## bcc Mo Σ3 (112)[11̄0] symmetric tilt grain boundary containing Cl solute, on the Mo site under the strongest compression, 1 solute/0.73 nm²
DFT (r2SCAN) results
remark: this method missed its lab check
energy change on moving the solute from a substitutional site in bulk Mo to the segregation site: -0.25 eV